First-principles data

We ran HSE06, as a correction to r2SCAN+rVV10 on the (110) surface of Ba5SiO4Br6 [C2/c] and found that its ionization energy (HSE06) is 6.68 eV and its electron affinity χ calculated with HSE06 is 0.89 eV.